First-principles data

formula & symmetry & system & theory & result & lab value \\
\hline
ZnCs2SeSO6 & R-3m & (0001) plane strained biaxially by +0.5% & DFT (PBEsol) & lattice constant a 5.549 Å; lattice constant c 41.71 Å; density 4.821 g/cm³; mean distance to the nearest neighbour 1.953 Å; shortest distance from Cs to its first shell of neighbours 3.090 Å; longest distance from Cs to its first shell of neighbours 3.764 Å & - \\
WMoAsP & Pmm2 & - & PET-OMat-S (machine-learned potential) & volume 15.4 Å³ per atom & - \\
rock-salt LiBr & - & under +1.8% shear between [001] and [110] & DFT (PBE) & computed band gap 4.86 eV & unstrained LiBr (rock salt, Fm-3m): band gap 7.6 eV (mostly low-temperature values) \\
alpha-Zr & P63/mmc & - & DFT (PBEsol) & lowest optical phonon at the zone centre (negative if imaginary) 68.97 cm⁻¹ & - \\
rock-salt SrSe & - & - & DFT (PBE) & electron effective mass 0.39 electron masses & - \\
Cd3SSeTe & P3m1 & - & PET-OMat-S+D3(BJ) (machine-learned potential) & volume 29.4 Å³ per atom & - \\
Na2LiScF6 & Fm-3m & - & DFT (PBE) & computed smallest direct gap 6.246 eV & - \\
Ge3SiO8 & Cmmm & - & DFT (PBEsol) & longest distance from Ge to its first shell of neighbours 1.921 Å & - \\